DFT results

Compound & Symmetry & Functional & Result \\
\hline
Ca2SnO4 & Pbam & r2SCAN & D_calc 4.79 g/cm³; signed distance to the hull of all other phases (positive above) -26 meV per atom; E_coh per atom 5.42 eV atom⁻¹ \\
tetragonal BiOS & I4/mmm, #139 & rev-vdW-DF2 & net spin moment 0.0 μ_B/atom \\